rhodium silicide (Pnma), bound I–vacancy pair, with the vacancy on the Rh site,, I next to 5 Rh and 5 Si, one Si atom moved from its own site to a site of Rh, including the vacancy's formation, I taken from I2 gas, removed Rh referred to the pure element | RPBE on rescaled r2SCAN geometries (remark: not checked against measurements) | solution energy (without zero-point energy): 6.10 eV | solution energy (with zero-point energy from r2SCAN): 6.12 eV
an extra Si atom in amorphous Ta39Al14N47, relaxed from the largest voids, mean over sites | PBEsol on r2SCAN geometries (remark: not checked against measurements; a learned potential made the glass) | solution energy (against bulk Si): 1.36 eV
tantalum mononitride (P$\bar{6}$2m), B$_\text{i}$, most stable site, B takes a site of N and pushes that atom out, B next to 1 N, host N displaced off the lattice sites, B taken from α-rhombohedral B | r²SCAN (remark: not checked against measurements) | solution energy (without zero-point energy): 3.38 eV
an extra Au atom in amorphous Si3N4, charge +1, Fermi level at mid-gap, mean over cells' lowest sites | HSE06 on r2SCAN geometries (remark: not checked against measurements; a learned potential made the glass; the guest binds to a flaw of the glass in some cells; the glass settled further in some cells) | solution energy (against a free Au atom): -0.80 eV